harmonic transition-state theory on rev-vdW-DF2 gives the ring-opening step cyclo[C(C)CCCHCHCH]* -> CCCHCHCHCC* on the Ru(10-15) surface (remark: this method missed its lab check on barriers) a log10(k_f/s⁻¹) at 200 °C of 4.3, a log10(k_f/s⁻¹) at 300 °C of 5.9, a log10(k_f/s⁻¹) at 400 °C of 7.0 and a log10 of the reverse rate constant in s⁻¹ at 300 °C of 6.0. harmonic transition-state theory on optB88-vdW//rev-vdW-DF2 predicts that the reaction MoCl5* + H* → MoCl4* + HCl* on Mo(110) precovered with 10.7 H per nm² (slab cell with a surface area of 1.12 nm²) (remark: the same calculation in rev-vdW-DF2 missed its lab check on clean surfaces' barriers; the layer rearranges into a higher form than its reference, and a lower one may exist; an adsorbed state may be short-lived; it may split as it lands; a ligand has nearly left the adsorbed molecule; only an estimate, as no saddle converged; may be too fast, as any rise to the separated fragments isn't counted) has a log₁₀(k_1/s⁻¹), forward step, per site with θ = 1 for each adsorbed reactant, T = 200 °C of -5.0, a log₁₀(k_1/s⁻¹), forward step, per site with θ = 1 for each adsorbed reactant, T = 300 °C of -1.8 and a log₁₀(k_1/s⁻¹), forward step, per site with θ = 1 for each adsorbed reactant, T = 400 °C of 0.4. harmonic transition-state theory on optB88-vdW//rev-vdW-DF2 gives the reaction Rh(cod)(Cp)* → Rh(cyclo[CCHCHCHCH])(cod)* + H* on Rh(111) precovered with 10.2 H per nm² (1.57 nm² cell, cod: 1,5-cyclooctadiene) (remark: the same calculation in rev-vdW-DF2 missed its lab check on clean surfaces' barriers; the barrier may be too high, as the path starts above the reactants' lowest state; may be too fast, as any rise to the separated fragments isn't counted) a log10(k_f/s⁻¹) at 200 °C of 10.4, a log10(k_f/s⁻¹) at 300 °C of 10.9 and a log10(k_f/s⁻¹) at 400 °C of 11.3. harmonic transition-state theory on RPBE//rev-vdW-DF2 predicts that the reaction CH3CCH* → CH3CC* + H* on Ir(111) has a log10(k_f/s⁻¹) at 200 °C of 2.0, a log10(k_f/s⁻¹) at 300 °C of 4.1, a log10(k_f/s⁻¹) at 400 °C of 5.6, a log10(k_rev/s⁻¹) at 300 °C, per site at unit coverages of 7.0 and a log10 of the reactive sticking coefficient at 300 °C of 0.0.